Computed values

r²SCAN+rVV10 gives the reaction H(g) + SiH2Cl* → SiH2* + HCl(g) (abstraction by a radical) at a surface Si atom on otherwise hydrogen-covered 4H-SiC(0001) (next to an H-covered Si atom, in-plane cell area 0.98 nm²) a H-Cl distance at the transition state (a bond that the reaction forms) of 1.60 Å, a Si-Cl distance at the transition state (a bond that the reaction breaks) of 2.25 Å and a lower bound on the transition state's imaginary frequency of 568 cm-1.
r²SCAN+rVV10 predicts that the reaction O-H* + O-NbCl4* → (O)2NbCl3* + HCl (later ligand exchange; following O-H* + NbCl5 → O-NbCl4* + HCl; the grafted Nb is bonded to one O and one OH of the surface) on amorphous SiO$_2$ with 4.1×10¹⁴ OH/cm² (1.45 nm² supercell) (remark: one patch of a glass that a learned potential made) has a H-Cl distance at the transition state (a bond that the reaction forms) of 1.63 Å, a O-H distance at the transition state (a bond that the reaction breaks) of 1.16 Å, a Nb-Cl distance at the transition state (a bond that the reaction breaks) of 2.62 Å and a lower bound on the transition state's imaginary frequency of 131 cm-1.
r²SCAN+rVV10 predicts that the reaction N2H4(g) + Cl* → N2H3* + HCl(g) (exchange with a surface group; the molecule's H atom bonds to the surface group's Cl atom, and the rest of the molecule stays on the surface) at a surface Ga atom on H/GaN(0001), with the reaction site excluded from the H coverage (H-covered to 0.75 monolayer, next to an H-covered Ga, 1.05 nm² periodic surface cell) (remark: the saddle covers only part of the step) has a H-Cl distance at the transition state (a bond that the reaction forms) of 3.60 Å, a N-H distance at the transition state (a bond that the reaction breaks) of 1.02 Å, a Ga-Cl distance at the transition state (a bond that the reaction breaks) of 2.28 Å and a lower bound on the transition state's imaginary frequency of 39 cm-1.